Calculated properties

Compound	Symmetry	Case	Method	Remark	Diffusion activation energy at constant vacancy concentration [eV]
trigonal Al3Ni2	P-3m1, trigonal	vacancy-mediated migration of Ir, substitutional on the Ni site, paired with V_Ni	RPBE on r2SCAN geometries	the same calculation in r2SCAN missed its lab check	2.85
hexagonal WC	P-6m2, hexagonal	vacancy-mediated migration of Ti, substitutional on the W site, paired with V_W	PBEsol on r2SCAN geometries	the same calculation in r2SCAN missed its lab check; may not be converged with the cell's size	3.50
hexagonal Ti5Si3	P6_3/mcm, hexagonal	vacancy-mediated migration of Fe, substitutional on the Ti site, paired with V_Ti	optB86b-vdW on r2SCAN geometries	the same calculation in r2SCAN missed its lab check; a lower path may be missing	2.59
MoSi2	I4/mmm	Sc migration by the vacancy mechanism, on Mo's site, paired with a vacancy of Mo	optB86b-vdW on r2SCAN geometries	the same calculation in r2SCAN missed its lab check; may not be converged with the cell's size; an upper bound	5.68
ZrC	Fm-3m	K migration by the vacancy mechanism, on Zr's site, paired with a vacancy of Zr	RPBE on r2SCAN geometries	the same calculation in r2SCAN missed its lab check; a lower path may be missing	0.33
hexagonal NbN	P-6m2, hexagonal	vacancy-mediated migration of Ag, substitutional on the N site, paired with V_N	PBEsol on r2SCAN geometries	the same calculation in r2SCAN missed its lab check; an upper bound	2.01
W2C	P-31m	Ta migration by the vacancy mechanism, on W's site, paired with a vacancy of W	r2SCAN meta-GGA	this method missed its lab check	3.02
orthorhombic Ni2Si	Pnma, orthorhombic	vacancy-mediated migration of Ag, Ni-site species + V_Ni pair, cell setting with b < a < c	r2SCAN meta-GGA	this method missed its lab check	1.06
HfN	Fm-3m	In migration by the vacancy mechanism, on N's site, paired with a vacancy of N	RPBE on r2SCAN geometries	the same calculation in r2SCAN missed its lab check	2.54
Nb4N3	I4/mmm	Cr migration by the vacancy mechanism, on Nb's site, paired with a vacancy of Nb	r2SCAN meta-GGA	this method missed its lab check	3.31
cubic Ni3Si	Pm-3m, cubic	vacancy-mediated migration of Ge, begun from Ge on an Ni site and an Ni vacancy, lowest pair configuration with Ge relocated to an Si site	optB86b-vdW on r2SCAN geometries	the same calculation in r2SCAN missed its lab check; an upper bound	0.68
OsAl	Pm-3m	V migration by the vacancy mechanism, starting from V on Os's site and a vacancy of Os, whose lowest pair has V moved to Al's site	RPBE on r2SCAN geometries	the same calculation in r2SCAN missed its lab check; an upper bound	2.20
tetragonal IrO2	P4_2/mnm, tetragonal	vacancy-mediated migration of Hf, substitutional on the Ir site, paired with V_Ir	PBEsol on r2SCAN geometries	the same calculation in r2SCAN missed its lab check; a structure wasn't relaxed in its final electronic state	4.65
orthorhombic RhSi	Pnma, orthorhombic	vacancy-mediated migration of Cu, Si-site species + V_Si pair, cell setting with b < a < c	optB86b-vdW on r2SCAN geometries	the same calculation in r2SCAN missed its lab check	0.35
cubic NbC	Fm-3m, cubic	vacancy-mediated migration of Ge, substitutional on the C site, paired with V_C	optB86b-vdW on r2SCAN geometries	the same calculation in r2SCAN missed its lab check	3.26
hexagonal Pd2Si	P-62m, hexagonal	vacancy-mediated migration of Nb, substitutional on the Pd site, paired with V_Pd	optB86b-vdW on r2SCAN geometries	the same calculation in r2SCAN missed its lab check	1.69
cubic RuSi	Pm-3m, cubic	vacancy-mediated migration of Al, substitutional on the Ru site, paired with V_Ru	optB86b-vdW on r2SCAN geometries	the same calculation in r2SCAN missed its lab check; may not be converged with the cell's size; an upper bound	3.38
orthorhombic TiSi2	Cmcm, orthorhombic	vacancy-mediated migration of Y, replacing titanium, paired with a titanium vacancy, with a < c < b	r2SCAN meta-GGA	this method missed its lab check; an upper bound	5.54
hexagonal TaB2	P6/mmm, hexagonal	vacancy-mediated migration of Ge, substitutional on the Ta site, paired with V_Ta	r2SCAN meta-GGA	this method missed its lab check; the ideal crystal is unstable in this method	4.30
Ru2Al3	I4/mmm	Co migration by the vacancy mechanism, on Al's site, paired with a vacancy of Al	optB86b-vdW on r2SCAN geometries	the same calculation in r2SCAN missed its lab check; an upper bound	0.72
cubic AlSc	Pm-3m, cubic	vacancy-mediated migration of Ag, substitutional on the Al site, paired with V_Al	PBEsol on r2SCAN geometries	the same calculation in r2SCAN missed its lab check; the whole cell distorts, so it may depend on the cell's size; an upper bound	2.56
NbB2	P6/mmm	Ti migration by the vacancy mechanism, on Nb's site, paired with a vacancy of Nb	RPBE on r2SCAN geometries	the same calculation in r2SCAN missed its lab check	5.94
cubic AlRh	Pm-3m, cubic	vacancy-mediated migration of Fe, substitutional on the Rh site, paired with V_Rh	RPBE on r2SCAN geometries	the same calculation in r2SCAN missed its lab check; an upper bound	3.50
hexagonal AlTi2N	P6_3/mmc, hexagonal	vacancy-mediated migration of Ta, substitutional on the Al site, paired with V_Al	RPBE on r2SCAN geometries	the same calculation in r2SCAN missed its lab check	0.85
orthorhombic TiSi	Pnma, orthorhombic	vacancy-mediated migration of Pt, replacing silicon, paired with a silicon vacancy, with b < c < a	PBEsol on r2SCAN geometries	the same calculation in r2SCAN missed its lab check; an upper bound	2.80
orthorhombic MoN	Pnma, orthorhombic	vacancy-mediated migration of Ga, replacing molybdenum, paired with a molybdenum vacancy, with b < c < a	RPBE on r2SCAN geometries	the same calculation in r2SCAN missed its lab check; the perfect host can distort, which makes this less sure; a structure wasn't relaxed in its final electronic state	2.42
hexagonal HfB2	P6/mmm, hexagonal	vacancy-mediated migration of Mn, substitutional on the Hf site, paired with V_Hf	RPBE on r2SCAN geometries	the same calculation in r2SCAN missed its lab check; may not be converged with the cell's size	5.16
tetragonal WSi2	I4/mmm, tetragonal	vacancy-mediated migration of Ir, begun from Ir on an Si site and an Si vacancy, lowest pair configuration with Ir relocated to an W site	PBEsol on r2SCAN geometries	the same calculation in r2SCAN missed its lab check; may not be converged with the cell's size; an upper bound; sensitive to the numerical settings	0.33
TaN	P-6m2	Os migration by the vacancy mechanism, on Ta's site, paired with a vacancy of Ta	RPBE on r2SCAN geometries	the same calculation in r2SCAN missed its lab check	2.42
tetragonal TaTiN2	I4_1/amd, tetragonal	vacancy-mediated migration of Bi, ordered-alloy cell, substitutional defect at N as a complex with a N monovacancy	optB86b-vdW on r2SCAN geometries	the same calculation in r2SCAN missed its lab check	1.75
Mo3Si	Pm-3n	Ni migration by the vacancy mechanism, on Mo's site, paired with a vacancy of Mo	r2SCAN meta-GGA	this method missed its lab check; an upper bound	1.72
ZrB2	P6/mmm	Mg migration by the vacancy mechanism, on Zr's site, paired with a vacancy of Zr	r2SCAN meta-GGA	this method missed its lab check; may not be converged with the cell's size	5.55